Computed values

GaSr3N3 [P6_3/m], gap: HSE06, wavelength: 589, thickness: 500 by r²SCAN with independent particles and HSE06's gap, where absorption reaches 1 per μm (remark: by direct transitions alone, 0.32 eV above the indirect gap) → photon energy at which absorption reaches 1 per μm 1.77 eV
GaFeLa2O6 [P2_1/c], gap: HSE06, wavelength: 589, thickness: 500 by r²SCAN+U with independent particles and HSE06's gap, where absorption reaches 1 per μm (remark: 0.47 eV above the gap) → photon energy at which absorption reaches 1 per μm 3.91 eV
ordered ZnSe0.75S0.25 [P-43m], gap: G0W0, wavelength: 589, thickness: 500 by r²SCAN with independent particles and G0W0's gap, where absorption reaches 1 per μm → photon energy at which absorption reaches 1 per μm 2.91 eV
Hg2GeSe4 [I-4], gap: HSE06, wavelength: 589, thickness: 500 by r²SCAN+rVV10 with independent particles and HSE06's gap, where absorption reaches 1 per μm → photon energy at which absorption reaches 1 per μm 1.29 eV